First-principles data

HSE gives MnSnS4 (P2/m) a calculated E_gap of 0.00 eV.

MACE-MPA-0 (machine-learned potential) predicts that a (100)-oriented surface of Ag3Cu (#129) (8.5 Å slab) has a surface energy of 0.92 J/m².

LDA gives a (010)-oriented surface of Rb2SrSn2Se4 (#12) (8.4 Å slab) an electron affinity (EA) of 2.84 eV.

TM gives the (10-10) surface of Rb2LiRhBr6 (P-3m1) (6.3 Å film) an ionization potential (IP) of 5.27 eV.

EV93 gives the (100) surface of Hg2ZnO3 (Cmc21) (10.5 Å film) an electron affinity (EA) of 3.96 eV.

r2SCAN+SOC predicts that the (100) surface of YIrZn (Cmcm) (4.1 Å film) (remark: doubtful: it includes the strain energy of another functional's geometry) has a surface energy of 1.45 J/m².

PBEsol+DMFT predicts that a (100)-oriented surface of FeIr2Ni (#119) (7.3 Å slab) has a largest paramagnetic-state d-shell local moment at long times of 2.632 μB and a largest unscreened (instantaneous) d-shell local moment of 2.832 μB.

r²SCAN gives Sr3CoC3N3 (#176) a cell volume per atom of 17.6 Å^3/atom.

GGA-PBEsol predicts that a (10-10)-oriented surface of Pt (#194) (9.5 Å slab) has a surface energy of 1.60 J/m². When Pt (Fm-3m) is measured, the mean surface energy is 2.28 J/m² (at the melting point).

PBEsol+DMFT gives Hf4Mn2FeCo5 (#12) a largest paramagnetic-state d-shell local moment at long times of 1.517 μB, a largest unscreened (instantaneous) d-shell local moment of 2.437 μB and a quasiparticle mass enhancement of 2.080.

r2SCAN+D3(BJ) gives the point defect Cl(S) (site 2 of 4) in SnW2MoS8 (#187) (substituted fraction x = 1/24) a substitution energy E_sub of 1.39 eV.

PET-OMat-S (machine-learned potential) predicts that the point defect Mg(Ti) in TiNbGe (#129) (substituted fraction x = 1/8) has a substitution energy E_sub of 1.46 eV.

r²SCAN predicts that Hf3Co2CuAu2 (Ama2) has a heat of formation of -0.38 eV/atom.

WC predicts that the (010) surface of Pb5SnTe6 (C2/m) (13.6 Å film) has an electron affinity (EA) of 3.72 eV.

LDA predicts that Ba2CPNBr2 (Cm) has an electron effective mass m* of 1.71 m_e.

r2SCAN+rVV10 gives a sheet of ScInTe3 (Cmc21) (2 layers) a calculated E_gap of 0.82 eV.